{"compound": "B2 Ge1 Mg1 N4", "space_group": "I4̄2m", "method": "MACE-MPA-0 (machine-learned potential)", "atomic volume [Å³ per atom]": 9}
{"compound": "Al1 As6 Ga5", "space_group": "P31m", "method": "r2SCAN", "remark": "without LO-TO splitting", "maximum zone-center phonon frequency (no LO-TO splitting) [cm⁻¹]": 352}
{"compound": "rhombohedral WS₂", "system": "+1.2% (0001) biaxial strain", "method": "rev-vdW-DF2", "total energy per atom referenced to zero strain [meV/atom]": 4.208, "⟨σ∥⟩ (tension positive) [GPa]": 3.341}
{"compound": "Ga4 S1 Se5", "space_group": "Cm", "method": "r2SCAN+D4", "atomic volume [Å³ per atom]": 26}
{"compound": "TiAgCu2", "space_group": "Fm-3m", "method": "HSE06", "remark": "doubtful: it includes the strain energy of another functional's geometry", "formation energy per atom [eV atom⁻¹]": 0.1}
{"compound": "S2 Se4 Sn2 Ti1", "space_group": "P3̄m1", "method": "rVV10", "formation energy per atom [eV atom⁻¹]": -0.6}
{"compound": "Li2 S4 Si1 Zn1", "space_group": "I4̄2m", "method": "PET-OMAD-S (machine-learned potential)", "lowest optical phonon frequency at Γ (imaginary shown as negative) [cm⁻¹]": 105.0}
{"compound": "Cr2 Fe6 Mo1 Si3", "space_group": "Immm", "method": "r2SCAN", "atomic volume [Å³ per atom]": 11}
{"compound": "Mg1 Se3 Te1 Zn3", "space_group": "Cm", "method": "MACE-MPA-0 (machine-learned potential)", "formation energy per atom [eV atom⁻¹]": -0.8}
{"compound": "BaCaS2", "space_group": "R-3m", "method": "vdW-DF-cx", "atomic volume [Å³ per atom]": 27}
{"compound": "TaTiZnGa", "space_group": "I-4m2", "system": "on the lattice of ZrTiZnGa", "method": "r2SCAN+SOC", "electronic density of states near the Fermi level (within about 0.2 eV) [states/eV per atom]": 0.598, "mean Fermi speed [10⁵ m/s]": 4.165}
{"compound": "Mo2 Ti1", "space_group": "Cmmm", "method": "r2SCAN", "atomic volume [Å³ per atom]": 16}
{"compound": "SrPbSSe", "space_group": "P4/mmm", "method": "vdW-DF", "atomic volume [Å³ per atom]": 31}
{"compound": "Ag1 Al2 Cu1 O4", "space_group": "P6̄m2", "method": "r2SCAN+rVV10", "formation energy per atom [eV atom⁻¹]": -2.3}
{"compound": "zinc-blende HgSe", "space_group": "F-43m", "system": "+1% biaxial strain in the (110) plane", "method": "PBEsol+D3", "computed band gap Eg [eV]": 0.0, "expt.": "unstrained HgSe (F-43m): band gap 0.0 eV (zero-gap material)"}
{"compound": "C1 Ga2 S1", "space_group": "I4̄2d", "system": "-3.6% (100) biaxial strain", "method": "PBEsol", "lowest optical phonon frequency at Γ (imaginary shown as negative) [cm⁻¹]": 110.3, "average electronic part of the relative permittivity": 7.941, "n∞ (orientational average)": 2.818}